Computed values

| compound | space group | system | functional | remark | energy of substitution [eV] |
|---|---|---|---|---|---|
| Pb₃Sn₃SSe₅ | P3m1, #156 | In atom occupying a Sn lattice site (In_Sn) (site 2 of 3), 1 in 12 | PBEsol | doubtful | 0.30 |
| Cu10Sn3 | P63/m | Au substituting for Cu (site 2 of 4), 1 in 20 | r2SCAN+rVV10 | - | 0.04 |
| Cd₂HgZnTe₄ | P-42m, #111 | Mn atom occupying a Zn lattice site (Mn_Zn), 1 in 4 | r2SCAN | - | -0.12 |
| La₂BiTe | R-3m, #166 | P atom occupying a Te lattice site (P_Te), 1 in 7 | PET-OMat-S (machine-learned potential) | - | 0.07 |